Simulation summary

A 2D sheet of ordered InSe0.5S0.5 (space group R3m) (2 layers) was studied in PBE+D3(BJ), where its energy of cleavage equals 0.3 J m-2.

A 2D sheet of 2H-CdI2 (4 layers) was studied in PBE+D3(BJ), where its energy of cleavage equals 0.2 J m-2.

Within PET-OMat-S+D3(BJ) (machine-learned potential), a 2D sheet of Bi2S3 (bismuth sulfide) (space group R-3m) (2 layers) is found to have an energy of cleavage of 0.3 J m-2.

Within rVV10, a 2D sheet of Nb2S5 (niobium sulfide) (space group Pmmn) (1 layer) is found to have an energy of cleavage of 0.3 J m-2.

A 2D sheet of InS (indium sulfide) (space group P-6m2) (2 layers) was studied in PBE+D3(BJ), where its energy of cleavage equals 0.3 J m-2.

Within PBE+D3(BJ), a 2D sheet of 2H-SnS2 (4 layers) is found to have an energy of cleavage of 0.3 J m-2.

A sheet of WSTe (space group R3m) (2 layers) was studied in PBE+D3(BJ), where its energy of cleavage equals 0.8 J m-2.

A 2D sheet of MgSn3O4 (magnesium tin oxide) (space group Cm) (2 layers) was studied in SevenNet-l3i5+D3(BJ) (machine-learned potential), where its energy of cleavage equals 0.6 J m-2.

A sheet of YNbSe4 (space group P2/m) (3 layers) was studied in PBE+D3(BJ), where its energy of cleavage equals 0.5 J m-2.

Within PET-MAD-S 1.6+D3(BJ) (machine-learned potential), a 2D sheet of ordered MoS1.5Te0.5 (space group P21/m) (2 layers) is found to have an energy of cleavage of 0.5 J m-2.

A 2D sheet of ordered In0.75Ga0.25Se (space group Cm) (1 layer) was studied in PBE+D3(BJ), where its energy of cleavage equals 0.3 J m-2.

Within PET-OMat-S+D3(BJ) (machine-learned potential), a 2D sheet of MoWS3Te (space group Pm) (2 layers) is found to have an energy of cleavage of 0.6 J m-2.